DFT results

[HSE06] contact of (111)-oriented TiC to the (000-1) face of 4H-SiC (remark: the cell has a built-in field; an idealized interface; the same calculation in r2SCAN failed its lab check on Si and Ge): electron Schottky barrier height = 0.42 eV, hole Schottky barrier height = 2.72 eV
[a dielectric-dependent hybrid with spin–orbit coupling] PbZrO3/KTaO3 heterostructure, strained to La0.5Bi0.5Sc0.75In0.25O3 (001): hole barrier from PbZrO3 into KTaO3 = 0.833 eV, calculated Eg(PbZrO3) = 3.429 eV, calculated Eg(KTaO3) = 3.628 eV
[r2SCAN+rVV10] F-43m ZnS(110) on I-42d CuGaSe2(110): interfacial separation energy per unit area = 1.17 J/m², smallest atom-to-atom distance between the two slabs = 2.25 angstrom, interface dipole = -0.09 eV
[HSE06 with spin–orbit coupling] AlAsP (P content 50%)/GaAs heterostructure, strained to GaAs (110): electron barrier from AlAs0.5P0.5 into GaAs = 0.063 eV, hole barrier from AlAs0.5P0.5 into GaAs = -0.758 eV, calculated Eg(AlAs0.5P0.5) = 1.999 eV, calculated Eg(GaAs) = 1.304 eV
[r2SCAN+rVV10 with HSE06 band edges] ε-GaSe (0001) grown on TiO2 (101) [I41/amd]: hole barrier from GaSe into TiO2 = 2.96 eV, electron barrier from TiO2 into GaSe = 1.14 eV
[r2SCAN+rVV10] CdGeAs2 (101) grown on CdSiAs2 (101), fit 2 (remark: not checked against measurements): hole barrier from CdGeAs2 into CdSiAs2 = 0.24 eV, electron barrier from CdSiAs2 into CdGeAs2 = -0.76 eV
[r2SCAN+rVV10 with HSE06 band edges] Nb2AlC (0001)/AlInP2 (112) [zincblende (110)] interface (remark: this method failed a lab check: a barrier's change between two metals on one substrate): ΦBn = 0.62 eV, ΦBp = 1.56 eV
[r2SCAN] Ge substituting for Si at the type-B CoSi2(111)/Si(111) interface, sheet concentration of 1.95×10¹⁴ atoms/cm² (remark: an idealized interface; this method failed its lab check): electron Schottky barrier height shift, doped minus undoped = -0.02 eV
[r2SCAN+rVV10 with HSE06 band edges] Cmcm YGe(010) on Pmn21 AgCu2PS4(010) (remark: this method failed a lab check: a barrier's change between two metals on one substrate): ΦBn = 1.87 eV, ΦBp = 0.62 eV
[r2SCAN with HSE06 band edges] Sr5Si3/Si (001) Schottky junction, with interfacial Ga (remark: this method failed its lab check): ΦBn = 0.34 eV, ΦBp = 0.78 eV
[r2SCAN+rVV10 with HSE06 band edges] TaSi2 (10-10)/Cu2HgSiS4 (110) interface (remark: this method failed a lab check: a barrier's change between two metals on one substrate): ΦBn = 0.67 eV, ΦBp = 0.97 eV
[r2SCAN with hybrid band edges] amorphous La0.8Mg0.2O1.4 on 4H-SiC (remark: a learned potential made the glass; this method failed a lab check: barrier for electrons): conduction band offset (La0.8Mg0.2O1.4 relative to 4H-SiC) = 0.03 eV
[r2SCAN+rVV10] F-43m CdSe(111)A on R-3m GeSb2Te4(0001): work of separation (WoS) = 0.36 J/m², shortest nearest-neighbour distance across the interface = 3.19 angstrom, interface dipole = 0.40 eV
[r2SCAN with HSE06 band edges] ScNi/Ge (111) Schottky junction (remark: this method failed its lab check): ΦBn = 0.30 eV, ΦBp = 0.35 eV
[r2SCAN] crystalline Rh3Nb electrode on ZrO2, interfacial oxygen 2 nm⁻² (remark: a learned potential made the glass): electrode work function (WF) after interface cleavage = 5.018 eV, unrelaxed W_sep = 3.624 J/m²
[r2SCAN] Y3Zr electrode on ZrO2 (remark: a learned potential made the glass): electrode work function (WF) after interface cleavage = 3.102 eV